Computed values

Formula	Space group	System	Method	Remark	Result
splitting of molecularly adsorbed O2 into 2 O adatoms on Al/Ir-terminated IrAl(110)	-	-	harmonic transition-state theory on RPBE//rev-vdW-DF2	it probably has a faster way to split; the saddle is mainly another motion than the bond's breaking	base-10 logarithm of the forward reaction rate constant in s⁻¹ at 200 °C 12.1; base-10 logarithm of the forward reaction rate constant in s⁻¹ at 300 °C 12.2; base-10 logarithm of the forward reaction rate constant in s⁻¹ at 400 °C 12.3; log10 of the reverse rate constant in s⁻¹ at 300 °C, per site at unit coverages -22.7; log10 of the reactive uptake coefficient per gas-surface collision at T = 300 °C -0.4
MoCl4* + Si* → MoCl3* + SiCl* on Mo(321)	-	-	RPBE//rev-vdW-DF2	close to its periodic image, so may depend on the cell's size; a reactant or product has no intact minimum	E_a relative to separately adsorbed reactants 1.31 eV
OH-terminated amorphous SiO2 (4.1 OH nm⁻²)	-	reaction Hacac → acac* + H* (by O-H scission, opening one of the surface's Si-O bonds; Hacac = acetylacetone (enol)), in-plane cell area 1.45 nm²	optB88-vdW//r2SCAN+rVV10	not checked against measurements; one patch of a glass that a learned potential made; the slab has a lower form	E(adsorbed products) − E(separated reactants) -1.00 eV
Rh	Fm-3m	diffusion of the Ga_Rh-v_Rh complex, path: the lowest for long-range travel	PBEsol	this method missed its lab check	lowest principal component of the activation elastic dipole tensor, transition state minus the orientation average of the ground state (positive if the crystal expands) -0.1 eV; ΔP_2 (ΔP_1 ≤ ΔP_2 ≤ ΔP_3), principal values of the saddle-point elastic dipole minus the orientation-averaged ground-state dipole, positive = expansive 0.1 eV; max. principal value of the migration dipole tensor, transition state minus orientational average of the ground state (> 0 for expansion) 11.5 eV
CoF3	R-3c	-	optB88-vdW//rev-vdW-DF2	not checked against measurements; open d shells are described poorly without a U	harmonic formation enthalpy at 298 K relative to solid Co and gaseous F2 at 1 bar -1.930 eV per atom
an isolated pair of neutral Xe and Ir atoms	-	lowest electronic state found, relative to the separate atoms	scalar-relativistic CCSD(T)	not checked against measurements	interaction energy ΔE_int at 0.45 Å 6135.4 eV; interaction energy ΔE_int at 0.5 Å 4429.1 eV; interaction energy ΔE_int at 0.6 Å 2476.7 eV; interaction energy ΔE_int at 0.7 Å 1434.7 eV; interaction energy ΔE_int at 0.8 Å 858.2 eV; interaction energy ΔE_int at 0.9 Å 534.4 eV
ZnEt2 adsorbed on bare InP(110)	-	molecular adsorption, coverage 0.68 nm⁻²	rev-vdW-DF2//r2SCAN+rVV10	the same calculation in r2SCAN+rVV10 missed its lab check	adsorption energy, negative when adsorption is favourable -0.81 eV
the reaction SiCl3N(CH3)2* → SiCl2N(CH3)2* + Cl* on Si-terminated CoSi2(111)	-	-	rev-vdW-DF2	-	breaking Si-Cl bond distance at the TS 2.14 Å; ν‡ (magnitude of the imaginary frequency, fixed slab) 67 cm⁻¹; net charge on the adsorbate at the saddle point (Bader partitioning) -0.46 e; ZPVE correction to the forward barrier height -0.01 eV
Cu(111) (clean) vs. a-SiO2 (4.1 OH nm⁻²)	-	initial uptake of isopropoxodimethylaluminium after the inhibitor butanethiol (100 Pa; a full layer wherever it stays), precursor pressure of 10 Pa	transition-state theory on optB88-vdW//r2SCAN+rVV10 (no better than guessing on published processes)	r2SCAN+rVV10 missed its lab check on sticking probabilities; first steps on ideal surfaces, not a film's selectivity; one patch of a glass that a learned potential made; the reference surface relaxed to a lower form; the slab has a lower form; this approach missed its lab check on selectivity; uptake on Cu(111) is rough; uptake on SiO2 may be too high	log10[uptake rate on Cu(111) / uptake rate on SiO2] at 150 °C -33.7; log10[uptake rate on Cu(111) / uptake rate on SiO2] at 250 °C -28.4
5-layer stack of MoS2 in AbA BcB CbC AcA CbC stacking	-	registry given bottom first, anions in caps	rev-vdW-DF2 with spin-orbit coupling	not checked against measurements	E_CBM(0.53 Γ→K) − E_vac (top side) -4.619 eV; CBM weight on layer 1 from the bottom 5 %; CBM weight on layer 2 from the bottom 15 %; CBM weight on layer 3 from the bottom 31 %; CBM weight on layer 4 from the bottom 37 %; CBM weight on layer 5 from the bottom 12 %
reaction Ti(N(CH3)2)2(NH2)Cl2* → Ti(N(CH3)2)2(HCl)(NH)Cl* on N/Ti-terminated TiN(100)	-	-	harmonic transition-state theory on RPBE//rev-vdW-DF2	only an estimate, as no saddle converged	base-10 logarithm of the forward reaction rate constant in s⁻¹ at 200 °C 0.2; base-10 logarithm of the forward reaction rate constant in s⁻¹ at 300 °C 2.7; base-10 logarithm of the forward reaction rate constant in s⁻¹ at 400 °C 4.4; common logarithm of the rate constant of the back reaction in s⁻¹ at 300 °C 12.3
tetragonal (P42/nmc) HfO2 with Al on 6.25% of the cation sites and compensating vacancies on 1.56% of the O sites, with the dopants filling adjacent cation planes in turn, normal to the polar phase's b axis	-	stress-free, Hf30Al2O63 cell	r2SCAN+rVV10	-	cell volume normalised by the number of cation sites 32.83 Å^3
H2 adsorbed on the Al/Rh termination of RhAl(110)	-	-	detailed balance with unit sticking on RPBE//rev-vdW-DF2	the same calculation in rev-vdW-DF2 missed its lab check on binding energies	base-10 logarithm of the desorption rate constant in s⁻¹ at 200 °C 11.7; base-10 logarithm of the desorption rate constant in s⁻¹ at 300 °C 12.1; base-10 logarithm of the desorption rate constant in s⁻¹ at 400 °C 12.5
the reaction Al(C2H5)(Cp)* → Al(C2H5)* + (Cp)* on Al-terminated RuAl(100)	-	-	r2SCAN+rVV10//rev-vdW-DF2	this method puts whole depositions too far uphill	ΔE_rxn (species adsorbed separately) 0.55 eV
wurtzite-type ZnO with calcium substituted on 16.7% of the cation sites	-	relaxed lattice parameters and positions (zero stress), one Zn40Ca8O48 SQS, no configurational averaging	LDA	not checked against measurements	k_t^2 14.3 %
an O vacancy in amorphous InGaZnO4	-	168-atom sample no. 6	HISS + transition-state theory with r2SCAN prefactors	a learned potential made the glass; not checked against measurements; the highest saddle's energy is only estimated	effective activation energy of defect diffusion, charge state +2, 100 to 400 °C 1.45 eV; log10 of the pre-exponential factor of the diffusion coefficient in cm²/s, q = +2, from 100 to 400 °C -2.2
clean, atomically flat fcc Ir(100)	-	smallest surface unit cell	r²SCAN	-	relative change of the spacing between the first and second atomic layers on relaxation -5.5 %
gaseous TiCpCl	-	name: chloro(cyclopentadienyl)titanium	ωB97M-V//ωB97X-D3(BJ)	a ground state's spin is unsure	E(anion//anion) − E(anion//neutral) -0.05 eV
amorphous In-Ga-Zn-O (In:Ga:Zn = 1:4:1)	-	In atom (bonded to 5 O and 1 H; to 6 O without the defect; 1.99 Å from the defect) at interstitial H (charge -1; as H on metal; nearest metals In at 1.9 Å, In at 2.0 Å, Zn at 2.8 Å, In at 2.9 Å and Ga at 3.2 Å)	r²SCAN	not checked against measurements; a learned potential made the glass; usually not the lowest form at this charge; without the cell's charged background, about 0.2 eV higher per unit of positive charge; with the core hole its sign may differ	In 1s binding energy shift in the initial-state approximation, relative to the In mean in the pristine film -0.25 eV; initial-state chemical shift of the In 1s XPS binding energy from the same atom's defect-free value 0.07 eV
gaseous NiCl2(py)	-	name: dichloro(pyridine)nickel	ωB97M-V//ωB97X-D3(BJ)	a ground state's spin is unsure; spin-contaminated	energy change of the cation on relaxation from the neutral geometry -0.39 eV
OH-terminated amorphous Al2O3 (7.2 OH nm⁻²)	-	1-hexyne adsorbed, 10 Pa gas pressure, 1.11 nm² cell	transition-state theory on HSE06-D3(BJ)//r2SCAN+rVV10	not checked against measurements; includes a surface proton's move; one patch of a glass that a learned potential made; the slab has a lower form	log10 of the equilibrium fractional coverage by the intact molecule at 250 °C, ignoring reactions -4.5
amorphous In-Ga-Zn-O (In:Ga:Zn = 4:2:3)	-	O atom (bonded to 2 In, 1 Ga and 1 Zn at 1.98 to 2.21 Å), defect-free quenched configuration #4	HSE06 on r2SCAN geometries	such values missed their lab check; a learned potential made the glass	¹⁷O quadrupole coupling constant (C_Q) 1.85 MHz
the gas-phase dissociative ionization e⁻ + SiMe3(NHtBu) → SiMe2(NHtBu)⁺ + CH3 + 2 e⁻	-	-	ωB97M-V//ωB97X-D3(BJ)	not checked against measurements	thermochemical onset at 0 K 9.25 eV
bare NiAl (110) substrate	-	surface Ni atom (bonded to 6 Al and 4 Ni, and to C of the adsorbate; 0.1 Å below the adsorbate-free surface's top heavy atom; one of 2 alike) beside intact adsorbed CH3, adsorption density 1.08 nm⁻²	r2SCAN ΔSCF on r2SCAN+rVV10 geometries	its lab check passed, but had no case like this	binding energy of the Ni 2p3/2 photoemission line (zero at the Fermi level, calibrated using one measured line) 852.56 eV; XPS chemical shift of Ni 2p3/2 from the substrate component -0.32 eV; Ni 2p3/2 XPS shift due to initial-state effects, measured from the substrate's own peak -0.24 eV; screening component of the substrate-referenced nickel 2p3/2 binding-energy shift -0.08 eV